Calculated properties

Q: What does r2SCAN0 give for Al3P2As (P3m1) (on the lattice of Ga3P2As)?
A: The calculated band gap is 2.9 eV.

Task: estimate the MACE-MPA-0 (machine-learned potential) result for Pd2SrAs2 (I4/mmm).
Answer: volume per atom 20 Å3/atom